BiAlTeO6 (space group P-31c, trigonal) by HSEsol => volume 12.2 Å³ per atom
CsNb3O6 (space group R-3c, rhombohedral) by r2SCAN+rVV10 => density 4.99 g/cm³, cohesive energy 6.44 eV/atom
Ni2CuGa (space group P-3m1, trigonal) by r2SCAN (remark: the magnetic order is undecided) => largest atomic moment 0.29 μB, magnetisation 0.09 T, size of the spin polarisation at Fermi level 47 %, lead of parallel spins over the best other order 1 meV per magnetic atom
Mg3Nb2O8 (space group C2/m, monoclinic) by r2SCAN => density 4.19 g/cm³, energy above competing phases 47 meV/atom, cohesive energy 6.08 eV/atom
BaBe2N2 (space group I4/mcm), neutral N vacancy by r2SCAN => change of the net moment by a vacancy 0.00 μB
Sc6Nb2C7 (space group C2, monoclinic) by r2SCAN => volume 12.9 Å³ per atom
Cs8Pb7SnO12 (space group Pm, monoclinic) by HSE06 => volume 29.1 Å³ per atom
WMoO6 (space group P-1, triclinic) by r2SCAN+U+rVV10 => volume 12.7 Å³ per atom